Simulation summary

hybrid DFT (HSE06) run on Ni3GeSe4 (space group I-42m), neutral missing nickel atom (site 2 of 2), 32-atom cell, chemical potentials of the pure elements (remark: doubtful: it includes the strain energy of another functional's geometry) finished: energy of formation = 0.52 eV
SevenNet-l3i5 (machine-learned potential) run on Sr2PrSbO6 (space group P2_1/c) finished: E_form = -2.60 eV per atom
r2SCAN+D3(BJ)-ATM run on ordered ScOCl0.5Br0.5 (space group Pmm2), 2D sheet, N = 3 layers (remark: doubtful) finished: EA = 4.20 eV
DFT (r2SCAN) run on MgZn3SeTe3 (space group Cm), neutral Te vacancy (next to 4 Zn), 32-atom cell finished: theoretical maximum gap around the Fermi energy = 1.143 eV, theoretical energy gap between occupied and unoccupied states = 1.143 eV
DFT (r2SCAN) run on α-boron (space group R-3m), substitutional iron (6-fold site), on 1 of 48 sublattice sites (remark: doubtful: the cell isn't fully relaxed) finished: theoretical maximum gap around the Fermi energy = 0.317 eV, theoretical energy gap between occupied and unoccupied states = 0.317 eV [lab value: undoped B (phase not stated): band gap 1.55 eV (298 K)]
PET-OMat-S (machine-learned potential) run on ordered Mg0.125Hg0.875S0.25Te0.75 (space group Pm) finished: E_form = -0.26 eV per atom
DFT (PBEsol) run on W2MoSiC4 (space group P3m1), (11-20) surface, 4.7 Å film finished: EA = 4.54 eV
HISS run on Ta2Mo3CrC6 (space group P3m1), carbon-site silicon (site 1 of 6), on 1 of 24 sublattice sites finished: mean density of states in a window of roughly ±0.4 eV centred on EF = 0.320 states/eV per atom